formula	symmetry	system	functional	remark	result
P-3m1 La2O3(0001) covered by Im-3m Ta(100)	-	-	r2SCAN+rVV10	this method failed a lab check: work of separation	work of separation (WoS) 2.04 J/m2
I4/mmm TiGa3(101) on Pm-3m ScPt(110)	-	-	r2SCAN+rVV10	-	work of separation (WoS) 2.71 J/m2; shortest nearest-neighbour distance across the interface 2.45 Å; work function difference (TiGa3 minus ScPt) 0.830 eV
orthorhombic Ca4OSe3	Pmn21	-	DFT-HSE06	-	calculated minimum direct energy gap 3.30 eV; calculated SOC-corrected band gap 3.25 eV
tetragonal La3Ni2B2N3	I4/mmm	-	DFT-r2SCAN	-	adhesion work on the Ru(0001) surface (r2SCAN meta-GGA) 1.76 J/m2; r2SCAN wetting ratio with Ru(0001) 0.313
a-Al0.9B0.1O0.33N0.78/GaN insulator-semiconductor interface	-	-	dielectric-dependent PBE0	a learned potential made the glass	calculated Eg (insulator) 4.51 eV
W(110)/ZrSiO4(101) (zircon type)	-	-	r2SCAN+rVV10	-	interlayer distance at the interface 2.16 Å
MoSeS/WSe2 bilayer	-	-	r2SCAN+rVV10 with HSE06 band edges	this method failed a lab check: barrier for holes	valence band offset (WSe2 relative to MoSeS) 1.02 eV
SrTl gate electrode on a-HfO2	-	-	r2SCAN with HSE06 band edges	a learned potential made the glass; doubtful	Schottky barrier to the valence band 4.54 eV
P42/nmc HfO2(101) covered by P63/mmc Sc2O2S(0001)	-	-	r2SCAN+rVV10	-	work of separation (WoS) 2.72 J/m2; shortest nearest-neighbour distance across the interface 2.00 Å; interface dipole -0.800 eV
F-43m InAs(110) covered by I4/mmm ZrH2(101), fit 2	-	-	r2SCAN+rVV10	this method failed a lab check: work of separation	work of separation (WoS) 1.25 J/m2
Pm-3m TaIr3(111) on Fd-3m ScNi2(111), fit 2	-	-	r2SCAN+rVV10	-	work of separation (WoS) 4.83 J/m2; shortest nearest-neighbour distance across the interface 2.60 Å; work function difference (TaIr3 minus ScNi2) 1.60 eV
tetragonal Hf5BN4	I4/m	(110) facet	DFT-r2SCAN	-	E_surf 2.14 J/m2
F-43m ZnS(110) covered by Im-3m Nb(110)	-	-	r2SCAN+rVV10	this method failed a lab check: work of separation	work of separation (WoS) 2.43 J/m2
P-31m Ta2N(0001) covered by I41/amd Sn(101), fit 2	-	-	r2SCAN+rVV10	-	work of separation (WoS) 3.24 J/m2; shortest nearest-neighbour distance across the interface 2.75 Å; work function difference (Sn minus Ta2N) -0.797 eV
a-Ba0.8Be0.2O/4H-SiC insulator-semiconductor interface	-	-	DFT-r2SCAN	a learned potential made the glass	dielectric film density 4.88 g cm⁻³; electronic dielectric constant of the gate insulator 3.43
PdS2/HfS2 bilayer	-	-	HSE06 with r2SCAN's spin-orbit shift	-	calculated bandgap of HfS2 2.01 eV; calculated bandgap of PdS2 2.21 eV
OsSi2	Cmce	(110) surface	DFT-r2SCAN	-	WF 4.92 eV
Al0.6875In0.3125N–Ga0.875Al0.125N heterointerface grown on GaN(0001)	-	-	HSE06 + spin-orbit coupling	-	conduction band offset (Ga0.875Al0.125N relative to Al0.6875In0.3125N) 0.364 eV; calculated bandgap of Ga0.875Al0.125N 3.47 eV
monolayer SnO on Ru(11-20)	-	-	r2SCAN+rVV10	the sheet didn't stay whole	work per unit area to rigidly separate the interface 2.71 J/m2; equilibrium interlayer distance deq 2.16 Å; work function Φ of the contact 4.49 eV; shift of the vacuum level caused by the 2D overlayer 0.244 eV
Fm-3m K2SnCl6(110) on P212121 Rb2S5(001)	-	-	r2SCAN+rVV10 with HSE06 band edges	-	valence band offset (K2SnCl6 relative to Rb2S5) -3.03 eV; conduction band offset (K2SnCl6 relative to Rb2S5) -2.09 eV
Fm-3m Ar(110) covered by I4/mmm HfH2(101)	-	-	r2SCAN+rVV10	this method failed a lab check: work of separation	work of separation (WoS) 0.139 J/m2
P63mc CdS(10-10) covered by P63/mmc MnSb(10-11)	-	-	r2SCAN+rVV10	-	shortest nearest-neighbour distance across the interface 2.38 Å; interface dipole -1.21 eV
Fm-3m PbTe(110) on top of Pna21 BeSiN2(010)	-	-	r2SCAN+rVV10 with HSE06 band edges	-	valence band offset (PbTe relative to BeSiN2) 2.05 eV; conduction band offset (PbTe relative to BeSiN2) -4.06 eV
Fm-3m BaO(100) covered by Im-3m Ta(110)	-	-	r2SCAN+rVV10	this method failed a lab check: work of separation	work of separation (WoS) 1.69 J/m2
F-43m GaN(110) covered by P6/mmm ThNi2(10-11)	-	-	r2SCAN+rVV10	this method failed a lab check: work of separation	work of separation (WoS) 2.59 J/m2
Pnma YAlO3(001) on top of P3221 SiO2(10-10)	-	-	r2SCAN+rVV10 with HSE06 band edges	-	valence band offset (YAlO3 relative to SiO2) 1.54 eV; conduction band offset (YAlO3 relative to SiO2) 1.03 eV
Fm-3m Au(110) covered by Pnma Pt3Ge2(100), fit 2	-	-	r2SCAN+rVV10	-	work of separation (WoS) 2.37 J/m2; shortest nearest-neighbour distance across the interface 2.57 Å; work function difference (Pt3Ge2 minus Au) 0.0268 eV
rhombohedral Sr3(AsO4)2	R-3m	-	G0W0 from r2SCAN (with r2SCAN's spin-orbit coupling added)	-	calculated minimum direct band gap (G0W0+SOC) 7.38 eV; calculated ΔEg (direct minus fundamental, SOC-corrected G0W0) 0.06 eV
ZrSi gate electrode on a-ZrO2	-	-	DFT-r2SCAN	a learned potential made the glass	vacuum work function of the electrode cleaved from the insulator 3.46 eV; unrelaxed Wad 2.58 J/m2
C2/m Al2O3(100) on F-43m ZnS(110)	-	-	r2SCAN+rVV10	-	work of separation (WoS) 0.327 J/m2; shortest nearest-neighbour distance across the interface 2.36 Å; interface dipole 0.0536 eV
I4/mmm Rb2HgO2(001) on top of Cc Ga2Se3(010)	-	-	r2SCAN+rVV10 with HSE06 band edges	-	valence band offset (Rb2HgO2 relative to Ga2Se3) 1.09 eV; conduction band offset (Rb2HgO2 relative to Ga2Se3) 2.43 eV
Fm-3m Pt(100) on C2/m CuAl(001)	-	-	r2SCAN+rVV10	-	work of separation (WoS) 5.70 J/m2; shortest nearest-neighbour distance across the interface 2.43 Å; work function difference (Pt minus CuAl) 1.74 eV